DFT results

| formula | system | theory | qB(reacting Sb, TS) [e] | qB(reacting Ga, TS) [e] | qB(reacting Zn, TS) [e] | qB(reacting C, TS) [e] |
|---|---|---|---|---|---|---|
| bare GaSb(110) surface | reaction Zn(C2H5)2(g) → ZnC2H5* + C2H5* (dissociative adsorption; ZnC2H5 goes to the Sb atom and C2H5 to the Ga atom) at two bonded surface atoms (bare Ga and bare Sb), periodic surface cell, 1.58 nm² | r2SCAN+rVV10 | -0.47 | 0.48 | 0.74 | -0.44 |